DFT results

Q: What does r²SCAN give for BaZnIn (space group P6₃/mmc)?
A: The compression modulus is 32 GPa.

Q: What does r²SCAN give for Cr₄Rh₅Ir₄ (space group I4/m)?
A: The Bader partial charge averaged over Cr sites is 0.98 e, the Bader partial charge averaged over Rh sites is -0.35 e and the Bader partial charge averaged over Ir sites is -0.53 e.

Task: estimate the r²SCAN result for Cr₂CoIr₅ (space group Amm2).
Answer: Curie temp. 743 K, mean-field transition temperature T_MF 922 K, T_CW -548 K and total magnon bandwidth W_mag 483 meV

Q: What does r²SCAN give for TiNbGeC (space group P-6m2)?
A: The modulus of rigidity (G) is 71.7 GPa, the Young's modulus E is 190 GPa, the Poisson coefficient is 0.33, the theoretical density is 6.79 g/cm3, the inverse volume compressibility is 184 GPa and the universal anisotropy index (5G_V/G_R + K_V/K_R − 6) is 1.7.

Task: estimate the r²SCAN result for Ag₄ClF₃ (space group Pmmn).
Answer: atomic volume 16.2 A^3/atom

Q: What does r2SCAN+U give for Rb₂CoNpO₆ (space group I4/mmm)?
A: The shortest Co–O distance is 1.84 angstrom, the shortest Np–O distance is 1.85 angstrom and the shortest Rb–O distance is 2.86 angstrom.

Q: What does r²SCAN give for Mg₃NbIr₄ (space group P4/mmm)?
A: The compression modulus is 188 GPa.

Q: What does r²SCAN give for RaMnPoO₆ (space group P312)?
A: The shortest Mn–O distance is 1.91 angstrom, the shortest Po–O distance is 2.05 angstrom and the shortest Ra–O distance is 2.77 angstrom.